First-principles data

ilmenite-type MgSnO3 (R-3) / r²SCAN / net magnetization: 0.00 μ_B/atom
As₄CdGa₂Sn (I4̄) / r²SCAN+rVV10 / net magnetization: 0.00 μ_B/atom
ordered Ba₀.₂₅Sr₀.₇₅WON₂ (P1) / r²SCANh / net magnetization: 0.00 μ_B/atom
CeAlBO5 (C2/c) / r²SCAN / net magnetization: 0.00 μ_B/atom
GaGe₃Ru₄ (R3) / r²SCAN+rVV10 / net magnetization: 0.00 μ_B/atom
HgCdP4 (C2) / r²SCAN+rVV10 / net magnetization: 0.00 μ_B/atom
ordered Hg₀.₅Zn₀.₅SiAs₂ (P222₁) / HSEsol / net magnetization: 0.00 μ_B/atom
ordered Hg₀.₂Cd₀.₈Te (R3m) / HSE06+D3 / net magnetization: 0.00 μ_B/atom